First-principles data

HSE06 hybrid DFT predicts that the vacancy-boron pair (Vac_Si–B_Si) in 3C-SiC (F-43m) (3C polytype, charge -1, spin 1, about Cs symmetry, nucleus: Si with 4 C at 1.85 to 1.90 Å, 3.72 Å from the atom with the most spin, mean of 4 alike) (remark: the ground state is unsure; may be spin-contaminated; the isotropic part lacks core polarization) has an isotropic hyperfine interaction with the ²⁹Si nucleus of 14.9 MHz and an anisotropic HF interaction constant b for ²⁹Si (defined by A∥ = a + 2b) of 0.34 MHz.